Simulation summary

tetragonal AgAu4 (No. 87) was studied in SevenNet-l3i5 (machine-learned potential), where its modulus of rigidity (Hill average) equals 14.26 GPa, its aggregate Young's modulus Y (VRH) equals 41.23 GPa, its C11 equals 143.2 GPa, its C12 equals 117.0 GPa, its C13 equals 116.9 GPa and its C33 equals 140.7 GPa.

Within PBEsol, tetragonal AsLaO4 (No. 141) (cell parameters taken from LaVO4) is found to have a modulus of rigidity (Hill average) of 36.65 GPa, an aggregate Young's modulus Y (VRH) of 99.12 GPa, a C11 of 188.9 GPa, a C12 of 34.07 GPa and a C13 of 81.42 GPa.